transition-state theory on r2SCAN+rVV10 predicts that the reaction Si-O + HF → Si-F + H-O of one molecule with one Si-O bond in organosilicate glass (SiCOH) with two methyl groups to three Si (modelled as Si27C18O45H54) (at one 1.64 Å bond picked for a low product, with the attacked Si bonded to 3 O and 1 C, and the leaving O to 2 Si at an angle of 134° to the bond) (remark: not checked against measurements; the glass is a bond-switching model; no tunnelling or back reaction) has a log10 of the pre-exponential factor in s⁻¹ at 900 °C, including the zero-point contribution of 12.2.
transition-state theory on r2SCAN+rVV10 predicts that the reaction Si-H + H2 → Si-H + H2 of one molecule with one Si-H bond in a-SiCN:H with 39 at.% H (modeled as Si₃₆N₂₂C₂₈H₅₄) (attack at Si bearing 1 H and 3 N, leaving H attached to 1 Si, at one 1.46 Å bond selected for a low-energy product) (remark: not checked against measurements; the glass is a bond-switching model; other bonds change too; no tunnelling or back reaction) has a log10 of the pre-exponential factor in s⁻¹ at 900 °C, including the zero-point contribution of 11.1.